DFT results

At the DFT (PBEsol) level, Sc$_{2}$Au (I4/mmm) (remark: doubtful: two programs disagree under PBEsol) shows an extinction coefficient at 589 nm of 3.127.
At the mBJ level, Ca$_{3}$In$_{3}$Sn$_{2}$VO$_{14}$ (P321) (remark: doubtful) shows an extinction coefficient at 589 nm of 0.000.
According to DFT (r2SCAN), VGe$_{2}$ (vanadium digermanide) (P6$_{2}$22) (remark: doubtful: two programs disagree under PBEsol) has an extinction coefficient at 589 nm of 3.023.
At the DFT (r2SCAN) level, Ag$_{3}$CuS$_{2}$ (I4$_{1}$/a) ((001) biaxial strain, ε = +1.6%) (remark: doubtful: two programs disagree under PBEsol) shows an extinction coefficient at 589 nm of 0.455.
According to DFT (r2SCAN), Na$_{2}$TaVS$_{4}$ (P-6) (remark: doubtful: two programs disagree under PBEsol) has an extinction coefficient at 589 nm of 2.046.
At the mBEEF level, AlBiSe (Pnma) (cell parameters taken from AlBiTe) (remark: doubtful) shows an extinction coefficient at 589 nm of 0.654.
At the DFT (PBEsol) level, Hf$_{6}$CoGa$_{2}$ (P-62m) (remark: doubtful: two programs disagree under PBEsol) shows an extinction coefficient at 589 nm of 2.928 and an extinction coefficient at 193 nm of 2.267.
At the r²SCAN+rVV10 level, P$_{4}$Se$_{2}$S$_{3}$ (C2/c) (remark: doubtful) shows an extinction coefficient at 589 nm of 0.819.
At the DFT (r2SCAN) level, Pb4SSe2Te (Fmmm) (remark: doubtful) shows an extinction coefficient at 589 nm of 1.933.
At the hybrid DFT (HSE06) level, KBaHgSb (P4$_{2}$/mmc) (remark: doubtful) shows an extinction coefficient at 589 nm of 2.410.
According to DFT (r2SCAN), V$_{4}$NiGaC$_{2}$ (P-6m2) (remark: doubtful: two programs disagree under PBEsol) has an extinction coefficient at 589 nm of 3.345.
According to MS-PBEl, In$_{3}$Al$_{3}$PSb$_{5}$ (Pmm2) (remark: doubtful) has an extinction coefficient at 589 nm of 5.223 and a refractive index at 193 nm of 0.482.
According to hybrid DFT (HSE06), Ba$_{2}$BiSbO$_{6}$ (Cm) (remark: doubtful) has an extinction coefficient at 589 nm of 0.361.
At the DFT (LDA) level, CaCu$_{2}$As$_{2}$ (P4/nmm) (remark: doubtful) shows an extinction coefficient at 589 nm of 2.087.
At the DFT (PBEsol) level, Si$_{4}$Ge$_{3}$Sn (Cmm2) (remark: doubtful) shows an extinction coefficient at 589 nm of 1.151.
According to DFT (r2SCAN), PbSe$_{2}$ (lead diselenide) (Pbcn) (remark: doubtful) has an extinction coefficient at 589 nm of 1.114.
At the GW (G₀W₀@HSE06) level, Pb$_{3}$CdSe$_{4}$ (Amm2) (under an applied pressure of 3 GPa) (remark: doubtful) shows an extinction coefficient at 589 nm of 0.941.
According to GW (G₀W₀@r²SCAN), Sr2FeAsO6 (I4/m) (spins alternating (101) planes) has an extinction coefficient at 589 nm of 0.000.
At the MS1 level, AgSn (Cmmm) (remark: doubtful) shows an extinction coefficient at 589 nm of 4.607.
According to hybrid DFT (HSE06), YCuO3 (Pbcm) has an extinction coefficient at 589 nm of 0.000.
According to DFT (r2SCAN), TaP (I41md) (-3% biaxial strain in the (100) plane) (remark: doubtful: two programs disagree under PBEsol) has an extinction coefficient at 589 nm of 2.426.
At the r²SCAN+rVV10 level, orthorhombic GeS (Pnma) (+1.8% shear strain between [010] and [001]) (remark: doubtful) shows an extinction coefficient at 589 nm of 0.371.
At the DFT (r2SCAN) level, WGe$_{2}$ (tungsten digermanide) (Pnma) (remark: doubtful: two programs disagree under PBEsol) shows an extinction coefficient at 589 nm of 1.181.
According to DFT (r2SCAN), YZn2O6 (P-31m) has an extinction coefficient at 589 nm of 2.778 and an extinction coefficient at 193 nm of 0.134.